Simulation summary

a Ge dangling bond (backed by two Si and one Ge) near the interface of SiO2 on relaxed Si0.75Ge0.25(001), 0.9 Å into the Si0.75Ge0.25 from interface 1, total charge 0, reaction: Ge• + H2O → Ge-OH + H
functional: r2SCAN + harmonic transition-state theory
remark: one path at one site in one model; the released atom ends up bonded, not free; only H's modes are counted; no tunnelling; not checked against measurements
factor by which the forward reaction is faster with hydrogen than with deuterium at 125 °C: 6.7
factor by which the forward reaction is faster with hydrogen than with deuterium at 400 °C: 3.1
reverse-rate isotope ratio, H over D, at T = 125 °C: 2.1
reverse-rate isotope ratio, H over D, at T = 400 °C: 1.7

aqueous cleavage of the Ge-H bond of GeH2(GeH3)-H (a cluster model of germanium) by HF with H3O⁺, reactants plus 3 explicit H2O, preformed etchant complex conc. 1 M, direct non-adduct route
functional: PBE0-D3(BJ)/SMD//B3LYP-D4
remark: this method missed its lab check
Gibbs free energy of the reactant complex relative to the separated reactants at 25 °C: 27.3 kJ mol⁻¹
G(TS) − ΣG(isolated reactants) at 25 °C for Ge–F formation and Ge–H scission with transfer of 3 H: 130.0 kJ mol⁻¹
Gibbs free energy of the product complex relative to the separated reactants at 25 °C: 18.7 kJ mol⁻¹